La2TiCoO6 in Fm-3m by DFT-PBEsol → net magnetic moment 0.10 μB/atom
titanium manganese silicide TiMnSi2 in P21, +1% axial strain along [001] at fixed cross-section by DFT-PBEsol → net magnetic moment 0.13 μB/atom
B2 Ba1 Fe2 O6 in I4/mcm by DFT-r2SCAN → net magnetic moment 0.00 μB/atom
P1 Te3 Ti1, sheet by DFT-PBEsol (remark: doubtful) → net magnetic moment 0.21 μB/atom
iron zinc telluride FeZnTe2 in P-4m2, +3.6% equibiaxial strain in (001) by DFT (LDA) → net magnetic moment 0.00 μB/atom
spinel manganese thiochromite in Fd-3m by DFT-HSE06 (remark: not the ground state) → net magnetic moment 1.57 μB/atom; vs experiment: saturation moment per atom = 0.171 μB (spinel, canted Yafet-Kittel spin structure)
Cu1 N2 O10 V2 in P21/c by DFT-r2SCAN → net magnetic moment 0.00 μB/atom
intermetallic TiNb2Mo3Co7 in R3m by DFT-PBE → net magnetic moment 0.13 μB/atom